Calculations on F-43m YNiSb (100) covered by Fm-3m Pt (100) with r²SCAN+rVV10 (remark: this method failed a lab check: work of separation) yield a work of interfacial separation of 3.75 J m-2.
Calculations on P2_12_12_1 KAs (001) covered by Fm-3m NbN (100) with r²SCAN+rVV10 (remark: this method failed a lab check: work of separation) yield a work of interfacial separation of 0.492 J m-2.
Calculations on I4/mmm In(101) on P-3m1 Co2AlSi2(0001) with r²SCAN+rVV10 yield a work of interfacial separation of 1.61 J m-2, a d_min (film–substrate) of 2.67 Å and a contact potential of -1.14 eV.
With r²SCAN+rVV10, we obtain for I-42d AgAlTe2 (110) covered by Cmcm ZrGe2 (001), fit 3 (remark: this method failed a lab check: work of separation) a work of interfacial separation of 0.748 J m-2.
With r²SCAN+rVV10, we obtain for P-31c Ti6O (0001) covered by Im-3m Li (110), fit 4 a work of interfacial separation of 1.92 J m-2, a d_min (film–substrate) of 2.91 Å and a contact potential of -1.46 eV.
Calculations on Fm-3m Au (100) covered by P4/nmm ZrSiS (001), fit 4 with r²SCAN+rVV10 yield a work of interfacial separation of 0.907 J m-2, a d_min (film–substrate) of 2.43 Å and a contact potential of -0.293 eV.
With r²SCAN+rVV10, we obtain for Pnma Co2Si(100) on F-43m AlP(110) (remark: this method failed a lab check: work of separation) a work of interfacial separation of 3.16 J m-2.
With r²SCAN+rVV10, we obtain for I4/mmm CaO2 (001) covered by F-43m SiC (110) a work of interfacial separation of 1.99 J m-2, a d_min (film–substrate) of 1.53 Å and an interface dipole potential step ΔV of 0.763 eV.
Calculations on P4/nmm LaCuOSe (102) covered by Fm-3m Co2MnGe (100) with r²SCAN+rVV10 (remark: this method failed a lab check: work of separation) yield a work of interfacial separation of 1.68 J m-2.
Calculations on P-3m1 TiS2 (0001) covered by Fm-3m NiSi2 (111) with r²SCAN+rVV10 (remark: this method failed a lab check: work of separation) yield a work of interfacial separation of 0.855 J m-2.
With r²SCAN+rVV10, we obtain for Pm-3m PbTiO3 (110) covered by P6_222 NbGe2 (10-10) (remark: this method failed a lab check: work of separation) a work of interfacial separation of 1.84 J m-2.
Calculations on P-31m SrSb2O6(10-12) on P4/nmm Ba2OTe(001) with r²SCAN+rVV10 yield a work of interfacial separation of 1.06 J m-2, a d_min (film–substrate) of 2.56 Å and an interface dipole potential step ΔV of 2.22 eV.
With r²SCAN+rVV10, we obtain for Cmc2_1 ZrGeTe4 (010) covered by Pnnm PtO2 (100) a work of interfacial separation of 0.740 J m-2, a d_min (film–substrate) of 2.07 Å and an interface dipole potential step ΔV of 2.21 eV.
With r²SCAN+rVV10, we obtain for R-3m PtCoO2 (01-12) covered by I4_1/amd Sn (110), fit 3 a work of interfacial separation of 1.64 J m-2, a d_min (film–substrate) of 2.16 Å and a contact potential of -0.510 eV.
Calculations on P2_1/c MoO2 (010) covered by I4/mcm CoSn2 (100), fit 2 with r²SCAN+rVV10 yield a work of interfacial separation of 0.764 J m-2, a d_min (film–substrate) of 2.11 Å and a contact potential of -1.72 eV.
With r²SCAN+rVV10, we obtain for P31c Ge3N4 (10-10) covered by Fm-3m Au (110) (remark: this method failed a lab check: work of separation) a work of interfacial separation of 1.64 J m-2.